First-principles data

formula; system; method; remark; result
an extra Li atom in amorphous Ta75Si25; relaxed from the largest voids, mean over sites; r2SCAN meta-GGA; a learned potential made the glass; "atoms-in-molecules (AIM) charge on Li at the saddle of the easiest diffusion jump 0.79 e; V_Bader(Li) at the lowest-barrier saddle point 2.7 Å³; m_Li at the transition state (TS) of the lowest-barrier hop 0 μ_B; dNN(Li) at the saddle point of the lowest-barrier hop 2.30 Å"
Al2SiO5 on (0001)-oriented GaN; "Ga atom (bonded to 3 N at 1.89 to 1.91 Å and 1 Cl at 2.40 Å; bonded to the added Cl; 1.2 Å into the GaN from the interface at the Ga face (0001) of GaN) at a Ga dangling bond (backed by three N) with added Cl (charge +2; at the interface at the Ga face (0001) of GaN) in a stack"; HSE06 hybrid DFT; "one small model of the interface; includes a wider rearrangement of the stack; atoms move off their sites"; ground-state intrinsic atomic orbital (IAO) charge on the gallium atom 0.85 e
a-In–Ga–Zn–O with cation ratio In:Ga:Zn = 2:1:3; "O atom (bonded to 1 In, 1 Ga and 1 Zn; 3.43 Å from the defect) at interstitial H (charge +1; as a hydroxyl; nearest metals In at 2.5 Å, In at 2.7 Å, In at 2.8 Å, Zn at 2.9 Å and Zn at 3.1 Å)"; r2SCAN meta-GGA; "such values missed their lab check; a learned potential made the glass"; "¹⁷O quadrupolar coupling constant C_Q 4.55 MHz; EFG asymmetry parameter η 0.80"
amorphous SiO2 with 4.1 OH per nm²; "band of the Si-O stretch of O bonded to Hf and Si (mixed with the Si-O stretch of OH bonded to Si; the lower in wavenumber of 2 such; one mode per cell) at the reacting site before the step (O)2Hf(NEtMe)2* + H2O → (O)2Hf(NEtMe)(OH)* + HNEtMe (earlier: Hf(NEtMe)4 binds at O-H and loses NEtMe as HNEtMe, then the grafted group loses NEtMe as HNEtMe to another O-H), 1.5 nm² cell"; rev-vdW-DF2; one small patch, and a learned potential made the glass; d_avg of the bonds involved in the stretching mode 1.611 Å